Calculated properties

clean Ru(0001), surface Ru atom (bonded to 9 Ru, and to O of the adsorbate; 0.1 Å above the adsorbate-free surface's top heavy atom) beside intact adsorbed Hf(MeCp)2Me(OMe), surface coverage 0.63 nm⁻²
functional: r²SCAN ΔSCF on r²SCAN+rVV10 geometries
remark: its lab check passed, but had no case like this; partly dissociated, with a bond stretched by over 18%; at best metastable, as a reacted form is lower
BE(Ru 3d5/2) relative to the Fermi edge with single-line experimental calibration: 279.82 eV
binding energy offset of the ruthenium 3d5/2 photoemission peak from the substrate's own peak: -0.18 eV
initial-state component of the Ru 3d5/2 binding energy shift with respect to the substrate line: -0.15 eV
Ru 3d5/2 XPS shift due to final-state effects, measured from the substrate's own peak: -0.03 eV